DFT results

Within r2SCAN on HSE06 geometries, the (Mn_{Ga}–Sn_{Ga}) defect complex in GaN (charge state +1, total spin 2, approximate point group C1) is found to have a combined contribution of all gallium atoms to the net spin magnetisation of 0.11 electrons, a combined contribution of all manganese atoms to the net spin magnetisation of 3.72 electrons, a combined contribution of all nitrogen atoms to the net spin magnetisation of 0.16 electrons and a combined contribution of all tin atoms to the net spin magnetisation of 0.01 electrons.